DFT results

CsF$_6$TiTl [#156] was studied in SevenNet-0 (machine-learned potential) (remark: doubtful: the cell and its end members may not have kept one structure), where its energy relative to the composition-weighted average of Tl$_2$TiF$_6$ and Cs$_2$TiF$_6$ in their P$\bar{3}$m1 forms equals 2.829 meV/atom.
Within revPBE+D3, the (110) surface of zinc-blende CdTe [F-43m] (13.6 Å film) is found to have a calculated band gap of 1.47 eV. Experimentally, bulk CdTe (zincblende, F-43m) has a band gap of 1.43 eV (298 K).
Within PET-OMAD-S (machine-learned potential), a Ge atom occupying a Si lattice site (GeSi) (next to 2 Si, 4 Ti and 3 Zr) in ordered Zr$_{0.5}$Ti$_{0.5}$Si [#31] (1 of 16 replaced) is found to have an energy of substitution of 0.33 eV.
Cl substituting for S (next to 3 Be and 1 Zn) in BeZnS2 [P3m1] (under -3% of biaxial strain in the (0001) plane, 1 in 18) was studied in WC (remark: doubtful: it includes the strain energy of another functional's geometry), where its energy of substitution equals 2.45 eV.
BrIn$_2$P(100) [#31] (d$_{slab}$ = 8.3 Å) was studied in r2SCAN, where its EA equals 4.41 eV.
DyNbO4 [P2/c] was studied in HSE06, where its maximum site-projected spin moment equals 4.941 μB.
A film with its surfaces parallel to the (010) planes of ordered Mg$_{0.5}$Zn$_{0.5}$O (thickness ≈ 11 Å, indexed as {10-10} in the underlying hexagonal cell, Sn substituted for the outermost Mg) was studied in HSE06@PBE, where its ionization potential equals 6.10 eV.
BW$_2$ [#140] was studied in LDA, where its density of states within about 0.2 eV of the Fermi energy equals 0.577 states/eV per atom.
Within PBE+D3(BJ), ordered InTe$_{0.5}$Se$_{0.5}$ [#160] (remark: without LO-TO splitting) is found to have a top zone-centre optical mode of 209 cm⁻¹.
Within r2SCAN, Mg4PBr5 [P-62m] is found to have an a-axis length of 7.747 Å, a c-axis length of 5.416 Å, a density ρ of 3.112 g/cm^3, an avg. NN distance r$_{NN}$ of 2.562 Å and a separation of the closest pair of atoms of 2.447 Å.
B$_2$Re$_2$Ru [#127] was studied in PBEsol, where its density of states within about 0.4 eV of the Fermi energy equals 0.590 states/eV per atom.
Within PBE, B substituting for Si (site 2 of 4) in SnSi4C5 [R3m] (1 in 12) (remark: doubtful) is found to have a total spin magnetic moment of the cell of 0.223 μB and a maximum site-projected spin moment of 0.026 μB.
CrLiRu$_2$ [#225] was studied in WC, where its density of states within about 0.4 eV of the Fermi energy equals 0.801 states/eV per atom.
Br$_{12}$Ir$_2$MnTi [#5] was studied in HSE06 (remark: doubtful: it includes the strain energy of another functional's geometry), where its energy relative to the composition-weighted average of TiIrBr$_6$ and MnIrBr$_6$ in their C2/c forms equals -50.02 meV/atom.
Within rev-vdW-DF2, CdSnI3Br [Cm] is found to have an avg. interlayer spacing of 6.813 Å.
A Bi atom occupying a Sn lattice site (Bi$_{Sn}$) in Co$_2$SnV [#225] (1 of 8 replaced) was studied in r2SCAN, where its density of states within about 0.4 eV of the Fermi energy equals 0.582 states/eV per atom, its electron spin polarization in an energy window around E$_F$ equals 98.02 %, its total spin magnetic moment of the cell equals 25 μB and its maximum site-projected spin moment equals 1.202 μB.
Se substituting for P (site 4 of 5) in In6P5As [P1] (1 in 10) was studied in PBE, where its a-axis length equals 4.297 Å, its b lattice parameter equals 7.390 Å, its c-axis length equals 11.27 Å, its average distance from the dopant site to its 4 nearest neighbors equals 2.765 Å and its per-atom volume change ΔV/V$_0$ equals 2.621 %.
Within PBE, ordered Sn$_{0.5}$Si$_{0.5}$HfO$_4$ [#47] is found to have a relative permittivity ε$_r$ (electronic contribution, averaged over directions) of 4.518 and a n$_∞$ (orientational average) of 2.126.
Within PBE, ordered Ge$_{0.5}$Si$_{0.5}$O$_2$(100) [#65] (d$_{slab}$ = 12.3 Å) is found to have an ionization potential of 8.01 eV.
Within PBEsol, ordered Cd$_{0.5}$Hg$_{0.5}$S(11$\bar{2}$0) [#160] (d$_{slab}$ = 4.1 Å) is found to have an EA of 4.11 eV.
Within SevenNet-l3i5 (machine-learned potential), the (110) surface of Co2GaAl [P4/mmm] (10.1 Å film) is found to have a γ$_{surf}$ of 1.57 J/m².
Bi substituting for Pb in Pb2SnS3 [P-3m1] (1 in 8) was studied in PBE, where its a-axis length equals 4.242 Å, its c-axis length equals 10.19 Å, its average distance from the dopant site to its 6 nearest neighbors equals 2.912 Å and its per-atom volume change ΔV/V$_0$ equals 0.132 %.
Within HSE06+D3(BJ), ordered Cd$_{0.5}$Zn$_{0.5}$S(11$\bar{2}$0) [#156] (d$_{slab}$ = 3.9 Å) is found to have a calculated lowest direct bandgap of 3.785 eV.
A neutral Ni vacancy (site 2 of 3) in Fe3CoNi8 [Cmmm] (24-atom cell, from the pure elements) was studied in MACE-MPA-0 (machine-learned potential), where its E$_f$ equals 1.72 eV.
AsNbSi(100) [#129] (d$_{slab}$ = 5.2 Å) was studied in r2SCAN (remark: doubtful: it includes the strain energy of another functional's geometry), where its γ$_{surf}$ equals 2.07 J/m².
Within PBEsol, a K atom occupying a La lattice site (KLa) in CaCu5-type LaNi$_5$ (25% K doping) is found to have a density of states within about 0.4 eV of the Fermi energy of 1.165 states/eV per atom, an electron spin polarization in an energy window around E$_F$ of -32.91 % and a maximum site-projected spin moment of 0.382 μB.
AlGa$_2$In$_2$N$_6$Sc [#8] was studied in RPBE (remark: doubtful: it includes the strain energy of another functional's geometry), where its formation energy from the elements equals -0.38 eV/atom.
ordered Ta$_{0.5}$Nb$_{0.5}$P [#5] was studied in PBE, where its cell volume per atom equals 15.9 Å³ per atom.
A Cu atom occupying a Rh lattice site (CuRh) in Al$_2$CoRh [#123] (1 of 8 replaced) was studied in PBE, where its energy of substitution equals 1.87 eV.
Within PBE+D3(BJ), ordered InP$_{0.5}$As$_{0.5}$(11$\bar{2}$0) [#156] (d$_{slab}$ = 10.7 Å) is found to have an EA of 4.17 eV.
Ga substituting for Hg in a sheet of HgSO4 (1 in 4) was studied in HSE06@PBE, where its calculated energy of the lowest unoccupied state relative to the highest occupied state equals 1.430 eV, its total spin magnetic moment of the cell equals 1 μB and its maximum site-projected spin moment equals 0.401 μB.
A Ga atom occupying a Zn lattice site (GaZn) (site 2 of 3) in ordered Mg$_{0.4}$Zn$_{0.6}$O [#8] (1 of 9 replaced) was studied in PBEsol (remark: doubtful: it includes the strain energy of another functional's geometry), where its energy of substitution equals -0.22 eV.